Computed values

CuAl5 [Cmcm, orthorhombic] by optB86b-vdW => energy of formation -0.03 eV per atom